At the rev-vdW-DF2 level, the reaction SiH3Cl* → SiH2Cl* + H* on Si-terminated CoSi2(111) precovered with 1.3 iPr-amd per nm² (1.49 nm² cell, iPr-amd: N,N'-diisopropylacetamidinate) (remark: this method missed its lab check on clean surfaces' barriers; any barrier to entering the layer is left out; DFT didn't follow the whole path) shows a transition-state level on the energy profile, with the gas-phase reactant as zero of 0.19 eV.

At the RPBE//rev-vdW-DF2 level, the MoSi2(110) surface step SiF3CH3(a) → SiF2CH3(a) + F(a) (tetragonal phase, Mo/Si-terminated) (remark: DFT didn't follow the whole path) shows a transition-state level on the energy profile, with the gas-phase reactant as zero of 1.11 eV.

According to rev-vdW-DF2, the reaction Ru(C6H6)(chd)* → Ru(chd)* + C6H6* on Ru(10-15) precovered with 5.9 O per nm² (1.69 nm² cell, chd: 1,3-cyclohexadiene) (remark: this method missed its lab check on clean surfaces' barriers; the layer rearranges into a higher form than its reference, and a lower one may exist; the search may have missed a lower arrangement of the layer) has a transition-state level on the energy profile, with the gas-phase reactant as zero of -2.93 eV.

According to RPBE//rev-vdW-DF2, RhH(PF3)4* → Rh(PF3)4* + H* on Rh(111) already carrying 5.7 × 10¹⁴ CO/cm² (1.57 nm² cell) (remark: any barrier to entering the layer is left out) has a transition-state level on the energy profile, with the gas-phase reactant as zero of 2.50 eV.